DFT results

transition-state theory on rev-vdW-DF2//r²SCAN+rVV10 gives the reaction Mo(NtBu)2(NMe2)2 → Mo(NtBu)2(NMe2)* + NMe2* (Mo(NtBu)2(NMe2)2 = bis(tert-butylimido)bis(dimethylamido)molybdenum) at a full inhibitor layer of bis(dimethylamino)dimethylsilane (bound by SiMe2(NMe2)2 → SiC4H12N* + C2H6N*; 1.1 per nm²) on bare (100) face of TiN (1.78 nm² slab cell, gas phase at 10 Pa) (remark: not checked against measurements; a product has no bond to the surface, and might desorb; with estimated vibrations) a log10(k_−1/s⁻¹) for the reverse step at 250 °C of 5.2.
transition-state theory on r²SCAN+rVV10 gives the reaction Mo(cht)(CO)3 → C10H7MoO3* + H* (by C-H scission; Mo(cht)(CO)3 = tricarbonyl(cycloheptatriene)molybdenum) on bare W(110) (1.13 nm² cell, gas at 10 Pa) (remark: this method missed its lab check on sticking probabilities) a log10(k_−1/s⁻¹) for the reverse step at 250 °C of 2.3 and a lg of the reactive collision probability at the surface at 250 °C of 0.0.
transition-state theory on optB88-vdW//r²SCAN+rVV10 gives the reaction MoO2Cl2 → MoO2Cl* + Cl* at a full inhibitor layer of 3-hexyne (bound by hexyne → C6H9* + ½ H2; 3.4 per nm²), less one molecule per cell, on clean cobalt (0001) surface (1.47 nm² slab cell, gas phase at 10 Pa) (remark: not checked against measurements; from a constrained structure, not a true saddle; the reference layer relaxed to a lower form; with estimated vibrations) a log10(k_−1/s⁻¹) for the reverse step at 400 °C of 12.8 and a log10 of the site-normalized forward reaction rate in s⁻¹ at 400 °C, treating the reaction as irreversible of 4.2.
transition-state theory on r²SCAN+rVV10 gives the reaction Ru(dmpd)2 → C14H21Ru* + H* (by C-H scission; Ru(dmpd)2 = bis(2,4-dimethylpentadienyl)ruthenium) on clean molybdenum (110) surface (1.12 nm² slab cell, gas phase at 10 Pa) (remark: this method missed its lab check on sticking probabilities) a log10(k_−1/s⁻¹) for the reverse step at 250 °C of -3.5 and a lg of the reactive collision probability at the surface at 250 °C of 0.0.
transition-state theory on HSE06-D3(BJ)//r²SCAN+rVV10 predicts that the reaction O-H* + Ru(PhEt)(Et-chd) → O-Ru(PhEt)(Et-chd·H)* (Ru(PhEt)(Et-chd) = (1-ethyl-1,4-cyclohexadiene)(ethylbenzene)ruthenium) at a full inhibitor layer of (dimethylamino)trimethylsilane (bound by SiMe3(NMe2) + H* → SiC3H9* + C2H7N; 0.7 per nm²) on methylated amorphous SiO2 (a model of SiOCH), with 2.8 Si-CH3 and 1.4 OH per nm² (1.45 nm² cell, gas at 10 Pa) (remark: not checked against measurements; a spectator ligand has slipped on or left its metal; one patch of a glass that a learned potential made; the slab may have a lower form; with estimated vibrations) has a log10(k_−1/s⁻¹) for the reverse step at 250 °C of 0.5.
transition-state theory on r²SCAN+rVV10 predicts that the reaction O-H* + HfI4 → O-HfI3* + HI at a full inhibitor layer of bis(dimethylamino)dimethylsilane (bound by SiMe2(NMe2)2 + H* → SiC4H12N* + C2H7N; 1.7 per nm²) on OH-terminated amorphous HfO2 (6.7 OH nm⁻²) (1.19 nm² slab cell, gas phase at 10 Pa) (remark: not checked against measurements; an unconfirmed saddle; one patch of a glass that a learned potential made; other bonds change too; with estimated vibrations) has a log10(k_−1/s⁻¹) for the reverse step at 250 °C of -4.9 and a lg of the reactive collision probability at the surface at 250 °C of 0.0.
transition-state theory on rev-vdW-DF2//r²SCAN+rVV10 gives the reaction RuO4 → RuO3* + O* at a full inhibitor layer of bis(dimethylamino)dimethylsilane (bound by SiMe2(NMe2)2 → SiC6H17N2* + ½ H2; 1.9 per nm²) on clean ruthenium (0001) surface (1.57 nm² slab cell, gas phase at 10 Pa) (remark: not checked against measurements; from a constrained structure, not a true saddle; other bonds change too; the inhibitors move aside, over an unknown barrier; with estimated vibrations) a log10(k_−1/s⁻¹) for the reverse step at 250 °C of -1.0.
transition-state theory on r²SCAN+rVV10 gives the reaction [C4H9O3P]H* + MoOCl4 → [C4H9O3P]MoOCl3* + HCl at a full inhibitor layer of butylphosphonic acid (bound by BuPO3H2 + OH* → PC4H10O3* + H2O; 5.4 per nm²), less one molecule per cell, on OH-terminated amorphous Al2O3 (7.2 OH nm⁻²) (1.11 nm² slab cell, gas phase at 10 Pa) (remark: not checked against measurements; a chelated product may be lower; one patch of a glass that a learned potential made; the reference layer relaxed to a lower form; the slab has a lower form; with estimated vibrations) a log10(k_−1/s⁻¹) for the reverse step at 400 °C of 7.2.